First-principles data

With GGA-PBEsol, we obtain for neutral Mo$_{S}$ (next to 2 Mo and 1 Ti) in a sheet of ReMoTiS$_{6}$ (27-atom simulation cell) (remark: doubtful) a work function of 4.9 eV.

With PET-MAD-S 1.6 (machine-learned potential), we obtain for the (11$\bar{2}$0) facet of CdAgNaSe$_{2}$ (P3m1) (slab thickness = 6.5 Å) a surface formation energy of 0.4 J m⁻².

With GGA-PBEsol, we obtain for BaY2O4 (Fd-3m) a Poisson's ratio (Voigt–Reuss–Hill average) of 0.363, a longitudinal acoustic velocity (polycrystalline average) of 5.504 km/s, a polycrystalline transverse sound velocity of 2.553 km/s and a Debye temperature from elastic constants of 331.4 K.

With HSE, we obtain for Na$_{Al}$ (site 2 of 3) in Al$_{6}$Fe (Cmcm) (substituted fraction x = 1/24) a DOS within ~0.4 eV of E$_{F}$ of 0.207 states/eV per atom.

With PBEsol+DMFT, we obtain for the (100) surface of SrMnNiAs2 (I-4m2) (8.0 Å film) a highest long-lived on-site d-electron moment in the paramagnetic (PM) phase of 3.117 Bohr magnetons and a largest instantaneous d-electron local moment of 3.346 Bohr magnetons.

With r²SCAN, we obtain for neutral V$_{Sn}$ in a sheet of SnTiZrS$_{6}$ (36-atom supercell, elemental reference states) an E$_{f}$ of 2.9 eV.

With GW (G0W0 from r2SCAN), we obtain for Mn$_{3}$Nb$_{6}$O$_{11}$ (P$\bar{3}$m1) (remark: not the ground state) a calculated maximum bandgap in the neighbourhood of the Fermi energy of 0.979 eV and a calculated E$_{LUMO}$ − E$_{HOMO}$ of 0.979 eV.

Calculations on CdMgTe$_{2}$ (Cm) with r²SCAN yield an average nearest-neighbor distance around Te (CN = 4) of 2.818 Å.

Calculations on the (100) facet of MnScGe (P4/nmm) (slab thickness = 9.5 Å) with HSE03 (remark: doubtful) yield a work function of 4.0 eV.

With HISS, we obtain for the (10$\bar{1}$0) facet of Bi$_{2}$ZnLa$_{6}$ (P$\bar{6}$2m) (slab thickness = 15.0 Å) a work function of 2.7 eV.

With r²SCAN, we obtain for Ge substituting for Si (site 3 of 3) in Ca4Au5Si3 (Cm) (1 in 9) a lattice parameter a of 10.54 Å, a cell parameter along the b axis of 4.461 Å, a cell length c of 10.59 Å, an average nearest-neighbor distance at the 4-coordinate dopant site of 2.674 Å and a lattice volume change on a per-atom basis of 0.408 %.

Calculations on neutral V$_{Zn}$ (site 2 of 2) in AlZn$_{3}$Ag$_{12}$ (P4/mmm) (32-atom simulation cell) with r²SCAN yield a DOS within ~0.4 eV of E$_{F}$ of 0.280 states/eV per atom.

Calculations on neutral V$_{Zn}$ (site 1 of 2) in ZnHgSe$_{2}$ (P1) (32-atom supercell, elemental reference states) with LDA (remark: doubtful: it includes the strain energy of another functional's geometry) yield an E$_{f}$ of 3.0 eV.

Calculations on AlGa$_{2}$InAs$_{4}$ (Amm2) with HLE17 yield a calculated maximum bandgap in the neighbourhood of the Fermi energy of 0.539 eV and a calculated E$_{LUMO}$ − E$_{HOMO}$ of 0.539 eV.

Calculations on Ta substituting for Cu in Ba2CuO3 (Immm) (1 in 5) with vdW-DF3-opt2 yield a DOS within ~0.4 eV of E$_{F}$ of 0.164 states/eV per atom.

Calculations on Pt$_{2}$RhGe$_{4}$ (C2/m) with r²SCAN yield a formation energy per atom of -0.4 eV/atom.